Q: What does transition-state theory on r2SCAN+rVV10 (no better than guessing on published processes) give for the initial uptake of RuO4 after the inhibitor benzotriazole (100 Pa; a full layer wherever it stays) on bare Ru(0001) versus methylated amorphous SiO2 (a model of SiOCH), with 2.8 Si-CH3 and 1.4 OH per nm² (precursor at 10 Pa) (remark: this method missed its lab check on sticking probabilities; first steps on ideal surfaces, not a film's selectivity; one patch of a glass that a learned potential made; the slab may have a lower form; this approach missed its lab check on selectivity; uptake on Ru(0001) may be too high; uptake on SiOCH may be too low)?
A: The base-10 logarithm of the uptake rate on Ru(0001) relative to SiOCH at 150 °C is 13.2, the base-10 logarithm of the uptake rate on Ru(0001) relative to SiOCH at 250 °C is 11.5 and the base-10 logarithm of the uptake rate on Ru(0001) relative to SiOCH at 350 °C is 10.2.